crystal; symmetry; functional; result
CrTa2O6; P21/c; r²SCAN+U; "bulk over shear modulus 2.06; longitudinal sound speed 5.88 km/s; transverse sound speed 3.19 km/s; mean sound speed 3.56 km/s; Debye temperature 468 K; minimum lattice thermal conductivity 1.3 W/(m K)"
monoclinic LaMn7O12; -; r²SCAN+U; "states at the Fermi level per eV per atom of its element (La 5d) 0.013; states at the Fermi level per eV per atom of its element (La 4f) 0.003; states at the Fermi level per eV per atom of its element (Mn 3d) 0.20; states at the Fermi level per eV per atom of its element (O 2p) 0.094"
BaRu2Si2; Fddd; r2SCAN; "reflectance (450 nm) 47 %; reflectance (550 nm) 47 %; reflectance (633 nm) 41 %; reflectance (650 nm) 41 %"
CsCuMn2I8; P-3; r²SCAN+U+rVV10; "mean Bader basin volume (Cs) 39.6 Å³; mean Bader basin volume (Cu) 12.9 Å³; mean Bader basin volume (Mn) 16.1 Å³; mean Bader basin volume (I) 44.8 Å³"
Tl4CdF6; R-3c; r2SCAN; "electrons per atom (filled shells, F 2p) 5.7; band centre from the valence band top (filled shells, F 2p) -2.56 eV"
CoNiSi; Pnma; r2SCAN; net magnetic moment 0.00 μB per atom
CrMnRu4; Amm2; r2SCAN; "quadrupole coupling size (Mn) 16.0 MHz; highest NQR line (Mn) 4.68 MHz"
Ca10(AsO4)6Se; P-3; r2SCAN; "shear modulus 39.7 GPa; Young's modulus 103 GPa; Poisson ratio 0.29; density 3.79 g/cm³; hydrostatic bulk modulus 82.2 GPa; universal anisotropy index 0.05"
BiMgO3; R3; r2SCAN; "electron mass (in the ab plane) 1.9 m_e; electron mass (along c) 1.0 m_e"
C14H12Br2N2Pb; C2/c; r²SCAN+rVV10; mean electron effective mass 22.00 electron masses
Fr2RbGdCl6; Fm-3m; r²SCAN+rVV10; net magnetic moment 0.70 μB per atom
Ti3CoZn2; P4/mmm; r2SCAN; "permittivity at 633 nm (ε1) 6.1; permittivity at 633 nm (ε2) 20"
YAu4Sb; F-43m; r2SCAN; "absorption of a small sphere in water (400 to 700 nm) 12 μm²/μm³; absorption of a small sphere in water (700 to 1350 nm) 3.5 μm²/μm³"
Sr2NiAgSn4; Amm2; r2SCAN; states at the Fermi level 0.40 per eV per atom
Mg2Ni; I4/mmm; r2SCAN; "absorption of a small sphere in water (400 to 700 nm) 14 μm²/μm³; absorption of a small sphere in water (700 to 1350 nm) 6.4 μm²/μm³"
CaPt4In6; I-42m; r2SCAN; bulk modulus 105 GPa